Calculated properties

When Sn2SrS3 [P21/c] is calculated with HSE06 hybrid DFT, the calculated energy gap is 1.43 eV.
We ran HSE06 hybrid DFT on C8H26O4Pt2 [P-1] and found that its calculated energy gap is 4.75 eV.